Computed values

With HSE06 (relaxed in HSE06), we obtain for O_i in amorphous InGaZnO4 (at a site where it rests at charge 0 as a peroxide ion, with O bonded to Ga at 1.98 Å, Zn at 2.23 Å, In at 2.25 Å, and O bonded to Ga at 1.97 Å, Zn at 2.43 Å) (remark: a learned potential made the glass; not checked against measurements, and a related check on crystals missed; the RPA puts such levels lower in energy; one site in one model) a (0/2-) transition level below the conduction band of 1.38 eV.